Computed values

Task: estimate the HSE06 ΔSCF on r²SCAN+rVV10 geometries result for a surface Si atom (bonded to 3 Si, and to F of the adsorbate; 1.3 Å below the adsorbate-free surface's top heavy atom) beside reacted XeF2 (split into Xe (with no bond to the surface) and 2 × F (on Si)) on Si(111) slab with every first-layer Si singly terminated by Cl (coverage 0.87 per nm²) (remark: its lab check passed, but had no case like this; other products may be lower).
Answer: BE(Si 2p3/2) relative to E_vac of the surface prior to adsorption (single-line experimental calibration) 105.97 eV and Si 2p3/2 core-level shift with respect to the substrate line 0.74 eV

Q: What does HSE06 ΔSCF on r²SCAN+rVV10 geometries give for a surface Si atom (bonded to 3 N, and to C of the adsorbate; 0.2 Å below the adsorbate-free surface's top heavy atom) beside intact adsorbed HfCp(NMe2)3 on β-Si3N4 (0001) surface without adsorbates (coverage 0.67 per nm²) (remark: its lab check passed, but had no case like this; the surface is metastable, as it has a lower form; partly dissociated, with a bond stretched by over 18%; at best metastable, as a reacted form is lower)?
A: The BE(Si 2p3/2) relative to E_vac of the surface prior to adsorption (single-line experimental calibration) is 106.74 eV and the Si 2p3/2 core-level shift with respect to the substrate line is -0.07 eV.

Q: What does PBEsol ΔSCF on r²SCAN+rVV10 geometries give for a surface Si atom (bonded to 4 Ti and 2 Si, and to C of the adsorbate; level with the adsorbate-free surface's top heavy atom; one of 2 alike) beside reacted CF2 (split into CF (on Si and Ti) and F (on Ti)) on bare C54-TiSi2(001) (coverage 0.64 per nm²) (remark: its lab check passed, but had no case like this; the thin slab distorts; the surface is metastable, as it has a lower form; other products may be lower)?
A: The BE(Si 2p3/2) relative to the Fermi edge with single-line experimental calibration is 99.48 eV and the Si 2p3/2 core-level shift with respect to the substrate line is 0.33 eV.

Q: What does PBEsol ΔSCF on r²SCAN+rVV10 geometries give for a surface Si atom (bonded to Si and Ge, and to O of the adsorbate; 0.7 Å below the adsorbate-free surface's top heavy atom) beside reacted N2O (split into N2 (with no bond to the surface) and O (on Si)) on bare Si0.5Ge0.5(100) slab with surface dimers buckled in a p(2 × 2) pattern (coverage 0.82 per nm²) (remark: one random arrangement of the alloy; other products may be lower; less sure, as electrons probably drifted into a level that the hole pulls down)?
A: The BE(Si 2p3/2) relative to E_vac of the surface prior to adsorption (single-line experimental calibration) is 105.28 eV and the Si 2p3/2 core-level shift with respect to the substrate line is 0.98 eV.